Simulation summary

According to r2SCAN+rVV10, ZrO<sub>2</sub>, tetragonal, S.G. P42/nmc, cation sites 6.25% Sr and 12.5% Nb (fully relaxed, single Zr<sub>26</sub>Nb<sub>4</sub>Sr<sub>2</sub>O<sub>64</sub> SQS) (remark: the tetragonal cell is distorted, and is tetragonal only on average) has a mean q<sub>B</sub>(Nb) of 2.86 e, a mean q<sub>B</sub>(Zr) of 2.69 e, a mean q<sub>B</sub>(Sr) of 1.60 e and a mean q<sub>B</sub>(O) of -1.32 e.